With r2SCAN+rVV10, we obtain for the reaction Si-O + H2S → Si-SH + H-O of one molecule with one Si-O bond in amorphous SiO2 with one OH group to six Si (modelled as Si36O75H6) (at one 1.61 Å bond picked as typical, with the attacked Si bonded to 4 O, and the leaving O to 2 Si at an angle of 156° to the bond, with the molecule beside it, before it reacts) (remark: the glass is a bond-switching model) a distance between the attacked Si and the leaving O of 1.61 Å, a Si–S distance (attacked atom to the molecule's S) of 4.02 Å, a S(molecule)–H(transferred) distance of 1.33 Å and a d(O_leaving–H_transferred) of 2.43 Å.
With r2SCAN+rVV10, we obtain for the reaction Si-O + CH3OH → Si-OCH3 + H-O of one molecule with one Si-O bond in Si42C10O64 model of amorphous silicon oxycarbide containing 9 at.% carbon and no hydrogen (initial state with the molecule next to one 1.67 Å bond chosen for a low-lying TS, where the attacked Si has 4 O neighbors and the leaving O has 2 Si, at 133° to that bond) (remark: the glass is a bond-switching model; other bonds change too) a distance between the attacked Si and the leaving O of 1.67 Å, a Si–O distance (attacked atom to the molecule's O) of 5.41 Å, an O(molecule)–H(transferred) distance of 0.97 Å and a d(O_leaving–H_transferred) of 4.77 Å.